[PBEsol] Cd2InVAs4 (I-4): calculated energy gap = 0.00 eV
[r2SCAN] Cs3BiBr6 (Fm-3m): atomic volume = 48.1 Å3/atom
[r2SCAN] CdZnSnO4 (Pmma, #51), under uniaxial strain of -1% in the [001] direction: lattice constant a = 6.210 Å, lattice constant b = 3.272 Å, lattice constant c = 8.877 Å, mass density = 6.638 g/cm3, mean NN distance = 2.033 Å, shortest bond length from Sn to its first coordination sphere = 1.975 Å
[HSE06] Al2Ga4SbPAs4 (Cm, #8): calculated minimum direct band gap = 1.384 eV, hole effective mass (harmonic mean over directions) = 0.196 m_e
[PET-OMAD-S (machine-learned potential)] Ta4Nb5 (I4/mmm): lowest optical phonon frequency at Γ (imaginary shown as negative) = 74.64 1/cm
[r2SCAN+D3(BJ)] C13H10N4Se5 (C2, #5) (remark: doubtful: the cells may differ in a second way, such as a distortion that only some of them made, so their differences needn't come from the stated change): mass density = 2.567 g/cm3, mean NN distance = 1.267 Å, lattice constant a = 18.63 Å, lattice constant b = 5.969 Å, lattice constant c = 7.504 Å, conventional-cell β = 106.9 deg
[PBEsol] BaCuBiS3 (P21/m, #11): atomic volume = 24.4 Å3/atom
[SCAN+rVV10] NbCr3C4 (Pm-3m, #221), -3% biaxial strain parallel to (001) (remark: doubtful): atomic volume = 9.3 Å3/atom
[LDA] P3-NaVS2 (remark: not the ground state): calculated energy gap = 0.00 eV
[r2SCAN+rVV10] Sn2Te3 (R-3m, #166), +1.2% biaxial strain parallel to (0001): ε_⊥ (normal to the (0001) plane) = -1.524 %
[r2SCAN+D3(BJ)] Sn2PSe2 (R-3m, #166), under uniaxial strain of -1.6% in the [11-20] direction: lattice constant a = 3.863 Å, lattice constant c = 28.26 Å, mass density = 5.875 g/cm3, mean NN distance = 2.709 Å, shortest bond length from Sn to its first coordination sphere = 2.701 Å, maximum first-shell Sn–neighbour separation r_max = 2.766 Å
[PBEsol] Mg4SeSTe2 (Aem2): calculated minimum direct band gap = 2.124 eV